Relaxed structures from a DFT study of a Si vacancy near the interface of nitrided SiO2 on the polar faces of 4H-SiC

They can include metastable forms and reference structures, such as a clean host or a free molecule. Learned potentials proposed many of the starting structures, and made any amorphous part.

A periodic cell (C166H6N26O124Si243, charge +1, net moment 1 μB), relaxed in HSE06:
565
Lattice="10.6704 11.089 0 -11.524 11.089 0 -0.4669 -0.38 26.8402" pbc="T T T"
C -3.533 11.788 0.564
C 7.563 11.791 0.553
C 3.288 7.292 0.706
C 0.205 7.945 0.697
C -9.49 13.152 0.728
C 1.605 13.151 0.735
C 2.863 18.38 0.702
C -0.22 19.032 0.664
C -0.966 2.941 0.817
C -4.761 6.518 0.769
C -1.393 14.028 0.822
C -5.188 17.604 0.763
C 1.216 5.06 0.887
N -2.723 8.786 0.918
N 8.369 8.785 0.881
N -5.691 9.566 0.898
N 5.405 9.566 0.89
N -0.551 10.97 0.927
N 10.547 10.976 0.89
C 0.789 16.148 0.882
N -1.85 5.822 1.038
N -8.645 10.25 0.959
N 2.453 10.251 0.971
N -6.515 12.465 0.953
N 4.582 12.466 0.952
N -4.427 14.696 0.999
N 6.67 14.696 0.997
N -7.327 15.372 1.005
N 3.768 15.373 1
N -2.276 16.912 1.025
Si -6.072 7.855 1.306
Si 5.027 7.854 1.299
Si 1.992 8.551 1.349
Si -1.05 9.288 1.317
Si -3.993 10.007 1.278
Si 7.104 10.007 1.257
Si -1.793 12.223 1.329
Si 9.306 12.223 1.31
Si 1.564 19.639 1.334
Si -1.477 20.377 1.26
Si 0.767 3.332 1.44
Si 2.947 5.518 1.445
Si -3.052 7.076 1.425
Si -6.957 10.758 1.383
Si 4.141 10.759 1.385
Si -9.946 11.414 1.361
Si 1.152 11.415 1.381
Si -4.839 12.99 1.371
Si 6.258 12.99 1.366
Si -7.762 13.677 1.385
Si 3.335 13.678 1.384
Si 0.339 14.423 1.444
Si -2.747 15.225 1.45
Si 2.52 16.607 1.441
Si -3.477 18.167 1.405
Si -2.321 4.134 1.453
Si -0.161 6.25 1.486
Si -5.679 15.866 1.458
Si 5.416 15.867 1.456
Si -0.588 17.342 1.47
C -6.111 7.775 3.22
C 4.995 7.774 3.213
C 1.992 8.498 3.246
C -0.972 9.239 3.228
C -3.971 10.03 3.206
C 7.136 10.026 3.188
C -1.84 12.225 3.233
C 9.262 12.216 3.216
C 1.559 19.586 3.233
C -1.396 20.326 3.153
C 0.747 3.332 3.307
C -2.265 4.08 3.321
C 2.883 5.565 3.312
C -0.121 6.287 3.337
C -3.123 7.055 3.3
C -6.96 10.732 3.269
C 4.15 10.733 3.272
C -9.951 11.464 3.255
C 1.154 11.472 3.271
C -4.813 12.945 3.262
C 6.289 12.941 3.257
C -7.812 13.676 3.282
C 3.289 13.681 3.279
C 0.318 14.43 3.313
C -2.691 15.182 3.317
C -5.663 15.92 3.325
C 5.429 15.916 3.321
C 2.455 16.655 3.309
C -0.548 17.385 3.324
C -3.542 18.152 3.283
Si 8.858 10.468 3.815
Si 0.27 20.821 3.847
Si 0.3 1.603 3.885
Si 2.454 3.829 3.923
Si -0.549 4.559 3.933
Si -3.54 5.323 3.935
Si 4.585 6.065 3.916
Si 1.59 6.788 3.92
Si -1.411 7.539 3.918
Si -4.405 8.299 3.874
Si 6.7 8.3 3.86
Si -7.402 9.008 3.873
Si 3.711 9.006 3.874
Si 0.722 9.741 3.886
Si -2.261 10.489 3.859
Si -5.252 11.23 3.892
Si 5.864 11.224 3.885
Si -8.247 11.952 3.901
Si 2.866 11.959 3.905
Si -0.126 12.7 3.898
Si -3.116 13.446 3.902
Si 7.988 13.427 3.897
Si -6.096 14.179 3.912
Si 5.005 14.175 3.91
Si 2.029 14.92 3.924
Si -0.978 15.665 3.93
Si -3.959 16.429 3.93
Si 4.155 17.152 3.917
Si 1.163 17.878 3.909
Si -1.829 18.654 3.879
C 8.999 10.326 5.75
C 0.3 1.607 5.78
C 2.446 3.833 5.806
C -0.547 4.564 5.811
C -3.535 5.306 5.814
C 4.583 6.067 5.802
C 1.587 6.793 5.808
C -1.417 7.538 5.803
C -4.423 8.282 5.782
C 6.696 8.283 5.771
C -7.447 9.011 5.785
C 3.716 9.003 5.781
C 0.726 9.743 5.782
C -2.266 10.485 5.764
C -5.262 11.227 5.794
C 5.905 11.204 5.79
C -8.278 11.932 5.799
C 2.883 11.958 5.798
C -0.125 12.716 5.79
C 8.011 13.384 5.793
C -3.111 13.454 5.796
C -6.094 14.186 5.801
C 5.018 14.172 5.798
C 2.024 14.927 5.807
C -0.983 15.718 5.814
C -3.936 16.46 5.814
C 4.151 17.15 5.803
C 1.16 17.881 5.801
C -1.783 18.849 5.791
C 0.08 20.766 5.773
C -1.41 20.35 6.034
Si 0.736 3.331 6.407
Si -2.254 4.055 6.405
Si 2.877 5.564 6.416
Si -0.132 6.304 6.412
Si -3.127 7.043 6.421
Si -6.134 7.788 6.42
Si 4.999 7.785 6.417
Si 2.009 8.517 6.424
Si -0.982 9.261 6.414
Si -3.976 9.999 6.41
Si 7.206 9.964 6.393
Si -6.976 10.725 6.416
Si 4.171 10.72 6.412
Si -10.01 11.413 6.388
Si 1.162 11.467 6.4
Si 9.303 12.122 6.382
Si -1.834 12.206 6.397
Si 6.297 12.933 6.418
Si -4.819 12.951 6.421
Si -7.811 13.677 6.411
Si 3.308 13.688 6.413
Si 0.306 14.454 6.41
Si -2.687 15.194 6.409
Si -5.659 15.93 6.421
Si 5.427 15.907 6.424
Si 2.448 16.655 6.416
Si -0.562 17.48 6.4
Si -3.501 18.21 6.406
Si 1.494 19.608 6.413
C 0.735 3.323 8.29
C -2.266 4.065 8.278
C -5.251 4.819 8.312
C 2.88 5.561 8.294
C -0.134 6.305 8.287
C -3.123 7.039 8.312
C -6.128 7.784 8.311
C 5.005 7.78 8.31
C 2.01 8.513 8.321
C -0.978 9.261 8.306
C -3.974 9.993 8.303
C 7.187 9.986 8.3
C -6.968 10.725 8.314
C 4.164 10.724 8.309
C -9.973 11.408 8.28
C 1.164 11.461 8.279
C 9.276 12.129 8.274
C -1.832 12.197 8.275
C 6.289 12.943 8.308
C -4.818 12.953 8.309
C -7.799 13.681 8.29
C 3.31 13.695 8.291
C 0.303 14.449 8.291
C -2.695 15.189 8.282
C -5.664 15.92 8.31
C 2.443 16.661 8.296
C -0.583 17.457 8.288
C -3.499 18.169 8.311
C 1.523 19.622 8.323
Si -0.996 2.816 8.864
Si -3.966 3.589 8.935
Si 1.164 5.093 8.887
Si -1.83 5.795 8.928
Si -4.835 6.547 8.942
Si 0.293 8.021 8.949
Si -2.685 8.77 8.937
Si -5.681 9.497 8.947
Si 5.439 9.488 8.948
Si -0.539 10.985 8.932
Si -3.536 11.717 8.933
Si 7.563 11.715 8.941
Si -6.527 12.453 8.94
Si 4.576 12.456 8.938
Si -9.5 13.155 8.886
Si 1.609 13.178 8.883
Si -1.433 13.931 8.865
Si -4.39 14.683 8.936
Si -7.379 15.416 8.945
Si 3.715 15.419 8.949
Si 0.732 16.208 8.89
Si -2.255 16.896 8.94
Si -5.242 17.648 8.945
Si -7.829 7.282 8.96
Si 3.292 7.28 8.955
Si -8.668 10.235 8.964
Si 2.44 10.237 8.951
Si -11.636 10.977 9.006
Si -0.141 19.118 9.029
Si -3.107 19.86 9.01
C -1.013 2.825 10.71
C 1.167 5.104 10.745
C -9.48 13.147 10.744
C 1.619 13.161 10.742
C -1.439 13.926 10.711
C 0.732 16.207 10.748
C -3.96 3.598 10.827
C -1.825 5.797 10.827
C -4.826 6.547 10.835
C -2.682 8.779 10.828
C -5.685 9.484 10.845
C 5.424 9.485 10.844
C -0.533 10.993 10.834
C -3.534 11.722 10.828
C 7.563 11.722 10.834
C -6.531 12.454 10.832
C 4.567 12.457 10.83
C -4.384 14.687 10.828
C -2.251 16.891 10.838
C -5.24 17.637 10.837
C -7.826 7.276 10.862
C 3.285 7.27 10.858
C 0.281 8.016 10.854
C -8.675 10.229 10.871
C 2.428 10.23 10.859
C -11.633 10.985 10.873
C -7.375 15.417 10.851
C 3.717 15.422 10.854
C -0.153 19.111 10.899
C -3.101 19.871 10.867
Si 0.732 3.332 11.14
Si 0.304 14.426 11.139
Si -2.233 4.063 11.433
Si -3.107 7.048 11.429
Si -1.813 12.232 11.432
Si -4.822 12.961 11.438
Si 6.269 12.967 11.441
Si -2.658 15.148 11.44
Si -1.397 1.15 11.453
Si -5.234 4.825 11.476
Si 2.845 5.541 11.486
Si -0.121 6.276 11.484
Si -6.112 7.754 11.492
Si 4.988 7.752 11.493
Si -9.104 8.501 11.505
Si 1.986 8.496 11.48
Si -0.978 9.281 11.47
Si -3.976 9.999 11.45
Si 7.114 10.01 11.471
Si -6.953 10.727 11.465
Si 4.141 10.729 11.458
Si -9.923 11.485 11.523
Si 1.164 11.486 11.496
Si -7.817 13.689 11.459
Si 3.276 13.693 11.458
Si -5.657 15.909 11.477
Si 2.415 16.632 11.492
Si -0.553 17.355 11.51
Si -3.532 18.126 11.453
Si -1.405 20.371 11.527
C 0.733 3.326 12.862
C 0.306 14.422 12.861
C -1.371 1.173 13.342
C -2.193 4.049 13.348
C -3.098 7.06 13.29
C -3.988 10.011 13.334
C 7.108 10.013 13.348
C 4.137 10.713 13.345
C -1.796 12.261 13.327
C -4.84 12.975 13.304
C 6.255 12.976 13.307
C -3.524 18.149 13.308
C -5.192 4.833 13.388
C 2.823 5.503 13.421
C -0.129 6.252 13.434
C -6.131 7.722 13.41
C 4.969 7.722 13.411
C -9.131 8.486 13.381
C 1.967 8.485 13.362
C -0.985 9.314 13.376
C -6.96 10.713 13.351
C -7.837 13.703 13.364
C 3.26 13.704 13.363
C -2.62 15.139 13.354
C -5.617 15.922 13.389
C 2.396 16.593 13.425
C -1.413 20.406 13.412
C -9.931 11.507 13.499
C 1.165 11.507 13.481
C -0.557 17.34 13.451
Si 0.359 1.845 13.895
Si -2.695 2.363 13.926
Si 2.21 3.738 13.877
Si -0.373 4.385 13.89
Si -3.431 5.335 13.916
Si -1.42 7.586 13.949
Si -7.411 8.984 13.934
Si 3.68 8.983 13.922
Si -2.294 10.555 13.938
Si -5.267 11.253 13.942
Si 5.823 11.256 13.948
Si -0.068 12.929 13.882
Si -3.117 13.445 13.921
Si 1.783 14.825 13.879
Si -0.801 15.467 13.899
Si -3.859 16.418 13.927
Si -4.396 8.265 13.962
Si 6.695 8.265 13.973
Si 8.797 10.56 13.961
Si -8.185 11.982 14.006
Si 2.906 11.98 13.997
Si -6.102 14.218 13.987
Si 4.991 14.22 13.988
Si -1.847 18.67 13.973
Si -6.545 5.962 14.053
Si 4.55 5.96 14.052
Si 1.565 6.735 14.078
Si -10.375 9.745 14.086
Si 0.717 9.744 14.059
Si 1.141 17.82 14.09
C 0.736 3.304 15.176
C 0.308 14.385 15.175
H -4.384 8.258 15.441
O -3.133 5.459 15.524
H 6.708 8.261 15.452
O 3.482 8.941 15.541
O -3.558 16.544 15.535
O -2.714 2.199 15.562
O -7.611 8.94 15.553
O -2.548 10.742 15.57
O 8.54 10.749 15.588
O -7.879 12.065 15.625
O 3.209 12.064 15.618
O -3.133 13.28 15.557
O 4.548 5.672 15.688
N -1.592 7.784 15.659
N -5.222 11.506 15.681
N 5.866 11.511 15.685
N -6.148 14.198 15.745
N 4.941 14.199 15.746
O 4.121 16.765 15.689
N -2.018 18.868 15.679
N 0.735 9.43 15.8
N 0.314 20.514 15.822
N 1.63 6.799 15.853
N 1.206 17.884 15.863
Si -3.6 11.846 16.187
Si 7.484 11.857 16.195
H 0.724 3.278 16.263
Si -8.963 8.434 16.295
Si 2.127 8.442 16.281
Si -6.462 12.561 16.288
Si 4.62 12.563 16.288
H 0.293 14.354 16.262
Si -2.106 6.328 16.423
Si -2.53 17.408 16.438
O -0.735 5.452 16.685
Si -0.618 8.784 16.688
Si -6.51 15.586 16.733
Si 4.585 15.589 16.733
O -1.158 16.534 16.694
Si -1.041 19.864 16.707
Si 0.61 6.264 17.172
Si 0.187 17.344 17.182
O -4.97 5.181 17.701
O -2.875 6.777 17.739
O 0.028 7.691 17.709
O -5.399 16.271 17.703
O -0.393 18.769 17.724
O -8.508 8.424 17.819
O 2.58 8.442 17.806
O -1.308 9.708 17.818
O -3.612 11.958 17.764
O 7.475 11.971 17.77
O -7.595 15.018 17.836
O 3.499 15.025 17.837
O -3.297 17.857 17.753
O -1.738 20.787 17.831
O -6.613 12.611 17.901
O 4.467 12.612 17.901
Si -4.216 6.35 18.52
Si -4.644 17.435 18.527
O 1.153 5.665 18.6
O 0.732 16.743 18.606
O -5.135 7.672 18.696
O 5.967 7.672 18.701
O 0.281 0.663 18.831
O -0.154 11.759 18.834
Si -7.523 13.673 18.752
Si 3.565 13.68 18.754
O -9.003 13.069 18.951
O 2.082 13.083 18.955
Si -1.082 10.48 19.216
Si -1.507 21.57 19.222
Si 2.461 8.864 19.345
O -5.074 10.336 19.307
O 6.028 10.337 19.309
Si -3.904 11.463 19.265
Si 7.191 11.47 19.27
Si -8.632 8.852 19.357
O -9.033 10.416 19.372
O 2.064 10.429 19.369
Si -9.799 11.83 19.567
Si 1.291 11.838 19.568
Si -5.563 8.838 19.737
Si 5.532 8.84 19.737
O -2.53 10.821 19.768
O 8.572 10.838 19.77
O -3.649 5.807 19.922
O -4.078 16.888 19.928
Si 0.681 6.382 20.021
O -7.152 8.774 19.984
O 3.942 8.78 19.97
Si 0.258 17.459 20.027
O -0.953 6.207 20.118
O 1.425 7.843 20.073
O -4.107 12.805 20.135
O 6.982 12.811 20.138
O -1.377 17.288 20.124
O 1 18.922 20.083
O -6.906 13.873 20.221
O 4.186 13.877 20.222
O -0.376 9.832 20.563
O -0.805 20.921 20.568
Si -2.289 5.508 20.747
Si -2.715 16.59 20.75
O -2.174 3.88 20.851
O -2.597 14.963 20.852
O -4.88 8.464 21.142
O 6.207 8.467 21.147
O -10.097 11.964 21.166
O 0.996 11.967 21.168
Si -3.185 2.703 21.334
Si -3.608 13.785 21.333
O 1.193 5.677 21.393
O 0.775 16.747 21.391
Si -6.396 13.698 21.741
Si 4.698 13.698 21.741
Si -10.885 10.696 21.832
Si 0.212 10.695 21.83
O -4.978 14.467 21.884
O 6.115 14.471 21.887
O -2.528 6.109 22.218
O -3.476 10.411 22.164
O 7.624 10.411 22.159
O -6.083 12.163 22.174
O 5.013 12.163 22.169
O -2.957 17.194 22.218
O -2.463 1.835 22.497
Si -4.48 9.204 22.502
Si 6.619 9.207 22.504
O -2.888 12.92 22.501
O -0.566 0.077 22.774
O -9.837 9.931 22.804
O 1.261 9.932 22.802
O -0.993 11.159 22.775
O -7.53 14.21 22.754
O 3.566 14.205 22.759
Si 1.296 5.782 22.997
Si -2.551 11.419 23.006
Si 8.546 11.422 23
Si 0.87 16.86 22.994
O -5.76 9.815 23.265
O 5.343 9.82 23.273
O -3.754 8.145 23.434
O 7.348 8.147 23.432
O 1.84 4.367 23.522
Si -3.361 6.596 23.491
O 2.345 6.915 23.461
Si -6.232 11.325 23.549
Si 4.864 11.329 23.547
O 1.417 15.453 23.534
Si -3.791 17.685 23.488
O 1.906 18.003 23.46
O -4.691 5.697 23.691
O -5.125 16.791 23.685
O -0.524 17.185 23.733
O -0.087 6.115 23.754
O -7.79 11.3 23.888
O 3.306 11.301 23.886
Si 3.188 3.665 24.03
Si 2.765 14.749 24.039
Si -9.06 10.362 24.164
Si 2.037 10.363 24.163
O -2.901 11.103 24.572
O 8.193 11.108 24.566
O -6.515 7.315 24.682
O 4.584 7.32 24.697
O 4.192 4.687 24.778
Si -5.804 5.865 24.837
Si 5.29 5.866 24.836
O -2.45 6.536 24.804
Si -8.109 7.523 24.794
Si 2.989 7.525 24.8
O -5.378 11.953 24.796
O 5.717 11.966 24.791
O 3.774 15.77 24.784
O -2.88 17.617 24.802
O -8.544 9.052 24.931
O 2.554 9.054 24.932
Si -0.966 6.052 25.107
O -10.006 11.232 25.137
O 1.092 11.23 25.139
O -8.875 13.636 25.069
O 2.223 13.633 25.078
Si -1.395 17.127 25.092
O -0.045 2.172 25.232
O -0.472 13.254 25.236
O -2.816 2.368 25.367
O -3.245 13.448 25.373
O -1.115 4.476 25.493
Si -3.917 11.949 25.523
Si 7.179 11.959 25.515
O -1.545 15.555 25.487
Si 1.433 1.663 25.688
Si 1.006 12.748 25.694
Si -1.357 2.917 25.839
Si -1.785 13.997 25.842
O 2.541 6.717 26.144
O -0.297 7.141 26.146
O 2.123 17.802 26.14
O -0.707 18.214 26.119
O -4.995 5.88 26.23
O -5.421 16.955 26.226
H 0.788 4.688 26.638
H 0.363 15.77 26.633
